DFT results

With LAK on r2SCAN geometries, we obtain for an O atom (bonded to 1 Ga and 2 Zn; to 1 In, 1 Ga and 2 Zn without the defect; 2.90 Å from the defect) at an O vacancy holding one H (charge -1; as H on metal; the missing O was bonded to 2 In and 1 Ga; nearest metals Ga at 2.0 Å, In at 2.6 Å, In at 2.9 Å, Ga at 2.9 Å and Zn at 3.3 Å) in low-density non-crystalline InGaZnO4 (mass density 5.53 g/cm³) (remark: such values missed their lab check; a learned potential made the glass; metals trap two of the electrons, and in HSE06 such forms are almost never as stable as charge +1) a ¹⁷O quadrupole coupling constant (C_Q) of -4.43 MHz.